At the scalar-relativistic Hartree-Fock level, the Rb + Pt system (two neutral atoms in free space) (lowest state found, referenced to the free atoms) (remark: not checked against measurements) shows an energy relative to the separated atoms at R = 0.35 Å of 9816.5 eV, an energy relative to the separated atoms at R = 0.4 Å of 6767.7 eV, an energy relative to the separated atoms at R = 0.45 Å of 4768.0 eV, an energy relative to the separated atoms at R = 0.5 Å of 3382.8 eV, an energy relative to the separated atoms at R = 0.6 Å of 1801.3 eV and an energy relative to the separated atoms at R = 0.7 Å of 1042.4 eV.
According to scalar-relativistic Hartree-Fock, the Si + Zr system (two neutral atoms in free space) (lowest state found, referenced to the free atoms) (remark: not checked against measurements) has an energy relative to the separated atoms at R = 0.2 Å of 10384.9 eV, an energy relative to the separated atoms at R = 0.25 Å of 6377.8 eV, an energy relative to the separated atoms at R = 0.3 Å of 4157.4 eV, an energy relative to the separated atoms at R = 0.35 Å of 2865.1 eV, an energy relative to the separated atoms at R = 0.4 Å of 2067.6 eV and an energy relative to the separated atoms at R = 0.45 Å of 1524.4 eV.
At the scalar-relativistic Hartree-Fock level, the K + Re system (two neutral atoms in free space) (lowest state found, referenced to the free atoms) (remark: not checked against measurements; lacks spin-orbit coupling, which matters here) shows an energy relative to the separated atoms at R = 2.8 Å of 1.124 eV.
According to scalar-relativistic CCSD(T), the Ga + As system (two neutral atoms in free space) (lowest state found, referenced to the free atoms) (remark: not checked against measurements) has an energy relative to the separated atoms at R = 0.7 Å of 530.2 eV, an energy relative to the separated atoms at R = 0.8 Å of 297.9 eV, an energy relative to the separated atoms at R = 0.9 Å of 171.5 eV, an energy relative to the separated atoms at R = 1 Å of 102.7 eV, an energy relative to the separated atoms at R = 1.1 Å of 63.45 eV and an energy relative to the separated atoms at R = 1.2 Å of 39.89 eV.